First-principles data

a-InGaZnO (In:Ga:Zn = 5:1:3), O atom (bonded to 1 In, 1 Ga and 1 Zn; 2.67 Å from the defect) at interstitial H (charge +1; as a hydroxyl; nearest metals Zn at 2.2 Å, Ga at 2.4 Å, In at 2.5 Å, In at 2.8 Å and In at 2.9 Å)
functional: r2SCAN
remark: such values missed their lab check; a learned potential made the glass
quadrupole coupling C_Q of ¹⁷O: 5.02 MHz
field-gradient asymmetry η: 0.43